First-principles data

crystal	system	method	Einstein frequency along the stiffest axis (all other atoms fixed) [1/cm]	middle principal Einstein frequency of the atom with the rest of the lattice held fixed [1/cm]	lowest principal Einstein frequency of the atom with the rest of the lattice held fixed [1/cm]
bixbyite indium oxide	zirconium–oxygen defect pair (Zr<sub>In</sub>–O<sub>i</sub>), charge -1, C1 symmetry, atom: the defect's O, with 1 Zr, 3 In and 6 O as neighbours	DFT-r2SCAN	608	510	324